{"compound": "Mg2Co4As3P", "space_group": "Amm2, #38", "method": "HSE", "remark": "doubtful", "enthalpy of mixing ΔH_mix from the I4/mmm end members MgCo2P2 and MgCo2As2 [meV/atom]": -16.40}
{"compound": "Sr2FeTaO6 (010) surface", "space_group": "P21/c, #14", "system": "5.6 Å slab", "method": "r²SCAN", "remark": "not the ground state", "surface energy γ [J/m^2]": 1.11}
{"compound": "Zr2Pt2AlBi", "space_group": "Fdd2", "system": "Ag substituting for Pt, 1 in 8", "method": "r2SCAN+rVV10", "substitution energy E_sub [eV]": 3.45}
{"compound": "rock-salt NbC", "space_group": "Fm-3m", "system": "Cr substituting for Nb, 1 in 16", "method": "r2SCAN+rVV10", "DOS within ~0.4 eV of EF [states/eV per atom]": 0.367, "spin polarization near EF [%]": 4.91, "maximum atom-resolved spin moment [μ_B]": 2.313}
{"compound": "Ag5In2Sn", "space_group": "Pmmm, #47", "system": "neutral V_Ag center (site 2 of 4), 32-atom supercell, elemental reference states", "method": "SevenNet-0 (machine-learned potential)", "energy of formation [eV]": -0.13}
{"compound": "Sc2VAlO6", "space_group": "R3, #146", "method": "GGA-PBEsol", "elastic modulus C13 [GPa]": 130.3, "elastic modulus C33 [GPa]": 252.9, "elastic modulus C44 [GPa]": 77.93, "maximum atom-resolved spin moment [μ_B]": 1.492, "polycrystalline Poisson's ratio ν (Hill average)": 0.323}
{"compound": "Ti5Cu3", "space_group": "P4/mmm, #123", "system": "Nb_Ti center (site 2 of 3), 1 out of 20", "method": "LDA", "remark": "doubtful: it includes the strain energy of another functional's geometry", "substitution energy E_sub [eV]": 0.47}
{"compound": "Gd2C3", "space_group": "I-43d", "system": "Ba substituting for Gd, 6.25% Ba", "method": "HSEsol", "DOS within ~0.4 eV of EF [states/eV per atom]": 0.243, "spin polarization near EF [%]": -13.72, "total spin moment per cell [μ_B]": 106.6, "maximum atom-resolved spin moment [μ_B]": 7.045}
{"compound": "NaCdSbS3 (001) surface", "space_group": "C2/c, #15", "system": "16.5 Å slab", "method": "r²SCAN", "E_vac − E_VBM [eV]": 5.05}
{"compound": "ZrSn2S2Se4", "space_group": "C2/m, #12", "method": "r2SCAN+D3(BJ)", "volume per atom [Å³/atom]": 25.2}
{"compound": "BaO4 (100) surface", "space_group": "C2/c, #15", "system": "4.9 Å slab", "method": "r²SCAN", "EA [eV]": 4.38}
{"compound": "In6As5Sb", "space_group": "P-1, #2", "system": "S_As center (site 2 of 3), 1 out of 10", "method": "r2SCAN+D3(BJ)", "substitution energy E_sub [eV]": -1.24}
{"compound": "BaCu2Al", "system": "(10-10) film, about 7 Å thick (on the ordered crystal's own axes), with Au for the outermost Cu", "method": "LDA", "work function Φ [eV]": 3.64}
{"compound": "In6P4AsSb", "space_group": "P3m1, #156", "system": "neutral Sb_In center (site 5 of 6), 36-atom supercell, elemental reference states", "method": "r²SCAN", "energy of formation [eV]": 2.17}
{"compound": "TaNbRh6Co6Al2", "space_group": "Imm2", "method": "r²SCAN", "average distance from Nb to its 12 nearest neighbors [Å]": 2.644}
{"compound": "CuCo3Ni2S8", "space_group": "R3m, #160", "system": "Cd_Ni center (4-fold site), 1 out of 4", "method": "PBEsol+DMFT", "largest screened d-shell local moment in the paramagnetic phase [μ_B]": 0.160, "largest instantaneous d-shell magnetic moment [μ_B]": 1.303}